Calculated properties

| compound | system | functional | remark | result |
|---|---|---|---|---|
| stepped Si(001)-(2×1) with nonrebonded SB steps, H-terminated except at the reaction site | reaction GeH2(g) → GeH2* (addition to dangling bonds; the Ge atom bridges the two sites) at two neighbouring atoms of a step's edge (bare Si and bare Si), 4.73 nm² supercell | RPBE//r2SCAN+rVV10 | not checked against measurements | energy change on going from the separated reactants to the product -2.61 eV |
| reaction Sc(MeCp)2* → Sc(MeCp)* + (MeCp)* on Al/Sc-terminated Al3Sc(111) | - | rev-vdW-DF2 | this method puts whole depositions too far uphill | reaction energy relative to isolated adsorbed species, without coadsorbate interactions -0.10 eV |
| bare Pt(111) | reaction Hf(NMe2)4 → C8H23HfN4* + H* (by C-H scission; Hf(NMe2)4 = tetrakis(dimethylamido)hafnium) at a full inhibitor layer of butanethiol (bound by BuSH → C4H9S* + ½ H2; 5.4 per nm²), 1.67 nm² cell | r2SCAN+rVV10 | not checked against measurements; a product has no bond to the surface, and might desorb; a surface atom is drawn up, over an unknown barrier | ΔE, separated reactants → adsorbed products 1.30 eV |
| the reaction CH3C(C)C(CH2)CH3* → CH3C(C)C(CH)CH3* + H* on Ru(0001) | - | r2SCAN+rVV10//rev-vdW-DF2 | not checked against measurements | reaction energy relative to isolated adsorbed species, without coadsorbate interactions -0.62 eV |
| the reaction Al(CH3CH(CH2)CH3)3Br* + TiBr3* → Al(CH3CH(CH2)CH3)2Br* + Ti(CH3CH(CH2)CH3)Br3* on Al-terminated Al3Ti(110) | - | r2SCAN+rVV10//rev-vdW-DF2 | this method puts whole depositions too far uphill; may include the slab's own magnetism; the program warned about an electronic state | reaction energy relative to isolated adsorbed species, without coadsorbate interactions -0.46 eV |
| bond scission of adsorbed AlCl2 that gives AlCl* and Cl* on rhodium (211) | - | rev-vdW-DF2 | this method puts whole depositions too far uphill | reaction energy relative to isolated adsorbed species, without coadsorbate interactions -0.39 eV |
| reaction SiOC(CH3)(CHC(CH3)(O))* → acac* + Si* on Si-terminated NiSi2(111) | acac: acetylacetonate | r2SCAN+rVV10//rev-vdW-DF2 | not checked against measurements | reaction energy relative to isolated adsorbed species, without coadsorbate interactions 0.31 eV |
| bond scission of adsorbed IrF2 that gives IrF* and F* on iridium (211) | - | optB88-vdW//rev-vdW-DF2 | this method puts whole depositions too far uphill | reaction energy relative to isolated adsorbed species, without coadsorbate interactions -0.79 eV |
| bare Mo(110) | reaction Mo(CO)6 → Mo(CO)5* + CO* at a full inhibitor layer of pyridine (bound by pyridine → C5H4N* + ½ H2; 4.6 per nm²), less one molecule per cell,, 1.54 nm² cell | optB88-vdW//r2SCAN+rVV10 | not checked against measurements | ΔE, separated reactants → adsorbed products -1.86 eV |
| amorphous Si3N4 with surface densities of 4.3 NH2 and 4.3 NH per nm² | reaction Mo(CO)6 → MoC6O6(NH2)* (in which the surface's Si-N bond parts, with what it took from the surface in brackets) at a full inhibitor layer of HCOOH (bound by HCOOH + NH2* → CHO2* + NH3; 4.3 per nm²), less one molecule per cell,, surface cell area 1.16 nm² | rev-vdW-DF2//r2SCAN+rVV10 | not checked against measurements; its edge-sharing tetrahedra may be unusually reactive; one patch of a glass that a learned potential made; the slab has a lower form | ΔE, separated reactants → adsorbed products -0.61 eV |
| fluorosilicate glass (SiOF) with 7% F (modelled as Si36F8O68) | reaction Si-F + HBr → Si-Br + HF of one molecule with one Si-F bond, at one 1.58 Å bond picked as typical, with the attacked Si bonded to F at 1.58, O at 1.60, O at 1.62 and O at 1.62 Å, and the leaving F to 1 Si | r2SCAN+rVV10 | this method missed its lab check on reaction energies; the glass is a bond-switching model | E(reacted glass) + E(gas-phase by-product) − E(pristine glass) − E(gas-phase reactant) 0.81 eV |
| H2O* + O* → 2 OH* on the Cu(111) surface | - | rev-vdW-DF2 | not checked against measurements | reaction energy relative to isolated adsorbed species, without coadsorbate interactions -0.55 eV |
| reaction Ti(N(CH3)2)2* → Ti(N(CH3)2)* + N(CH3)2* on Si/Ti-terminated C54-TiSi2(131) (axes a < b < c) | - | optB88-vdW//rev-vdW-DF2 | this method puts whole depositions too far uphill | reaction energy relative to isolated adsorbed species, without coadsorbate interactions 1.09 eV |
| AlN(10-10), outermost Al atoms each bonded to one NH2, outermost N atoms each bonded to one H | reaction N-H* + N-AlMe(OiPr)* → (N)2Al(OiPr)* + CH4 (later ligand exchange; following N-H* + AlMe2(OiPr) → N-AlMe(OiPr)* + CH4; the grafted Al is bonded to one N and one NH2 of the surface), 0.93 nm² supercell | r2SCAN+rVV10 | not checked against measurements; may be largely strain | reaction energy to the separated products 0.55 eV; ΔE(ads. products), pre-desorption reaction energy 0.36 eV; desorption energy of the gaseous product 0.19 eV |
| the reaction SiF3I* → SiF3* + I* on Si-terminated hexagonal MoSi2(10-11) | - | r2SCAN+rVV10//rev-vdW-DF2 | not checked against measurements; the surface itself rearranges | reaction energy relative to isolated adsorbed species, without coadsorbate interactions -1.33 eV |
| transformation of surface-bound Mo(NH2)Cl3 into surface-bound Mo(HCl)(NH)Cl2 on the Mo/N-terminated (001) facet of β-phase Mo2N | - | rev-vdW-DF2 | this method puts whole depositions too far uphill | reaction energy relative to isolated adsorbed species, without coadsorbate interactions 2.29 eV |
| pristine W(110) | reaction Ru(tmm)(CO)3 → Ru(tmm)(CO)2* + CO* (Ru(tmm)(CO)3 = tricarbonyl(trimethylenemethane)ruthenium) at a full inhibitor layer of trimethoxy(propyl)silane (bound by Si(nPr)(OMe)3 → SiC5H13O2* + CH2O* + ½ H2; 2.0 per nm²), surface cell area 1.48 nm² | optB88-vdW//r2SCAN+rVV10 | not checked against measurements; a spectator ligand has slipped on or left its metal; other bonds change too; the inhibitors move aside, over an unknown barrier | ΔE, separated reactants → adsorbed products 0.08 eV |
| Si0.5Ge0.5(100)-(2×1), with one Cl on each dimer atom | etch step (*Si)2(*SiCl)GeCl → the surface without it + GeCl2(g) (GeCl2 leaving, with its neighbour's Cl), at a site where one Ge atom starts bonded to Cl at 2.16, Si at 2.40, Si at 2.41, Si at 2.46 Å, 1.22 nm² cell | rev-vdW-DF2//r2SCAN+rVV10 | r2SCAN+rVV10 missed its lab check on desorption; for the first to leave a perfect terrace; one random arrangement of the alloy; other bonds change too | reaction energy to the separated products 3.60 eV |
| HF(a) + O(a) → OH(a) + F(a) on Co(0001) | - | r2SCAN+rVV10//rev-vdW-DF2 | not checked against measurements | reaction energy relative to isolated adsorbed species, without coadsorbate interactions -1.21 eV |
| the reaction Ta((CH3)3CN)(N(CH3)2)3* → Ta(CH3C(CH2)(CH3)N)(N(CH3)2)3* + H* on Al-terminated Al3Ta(110) | - | optB88-vdW//rev-vdW-DF2 | this method puts whole depositions too far uphill | reaction energy relative to isolated adsorbed species, without coadsorbate interactions 0.14 eV |
| otherwise hydrogen-covered GaN(0001) surface | reaction NH2* + H* → NH3(g) (recombinative desorption) at two neighbouring top atoms (B-NH2 and Ga-H), 0.75 ML H coverage, 1.05 nm² surface cell | ωB97M-V//r2SCAN+rVV10 | not checked against measurements; the reference surface relaxed to a lower form | reaction energy to the separated products 2.24 eV; ΔE(ads. products), pre-desorption reaction energy 0.99 eV; desorption energy of the gaseous product 1.25 eV |
| Co native oxide surface model: wurtzite CoO(0001), 5.7 OH/nm², all bridging | reaction Ru(tmm)(CO)3 → C7H5O3Ru* + H* (by C-H scission, and then H2O leaves to the gas; Ru(tmm)(CO)3 = tricarbonyl(trimethylenemethane)ruthenium) at a full inhibitor layer of acetic acid (bound by AcOH + OH* → C2H3O2* + H2O; 5.7 per nm²), less one molecule per cell,, surface cell area 1.40 nm² | HSE06-D3(BJ)//r2SCAN+rVV10 | not checked against measurements | ΔE, separated reactants → adsorbed products 0.47 eV; net reaction energy with reactants and products at infinite separation 1.32 eV |
| reaction Ni(CH2CHCH2)(Cp)* → Ni(CH2CHCH2)* + (Cp)* on Ni(111) | - | rev-vdW-DF2 | this method puts whole depositions too far uphill | reaction energy relative to isolated adsorbed species, without coadsorbate interactions -1.50 eV |
| AlHBr2* -> AlBr2* + H* on γ-TiAl(110) with Al termination | - | r2SCAN+rVV10//rev-vdW-DF2 | this method puts whole depositions too far uphill; the slab's lower magnetic state isn't used | reaction energy relative to isolated adsorbed species, without coadsorbate interactions -0.48 eV |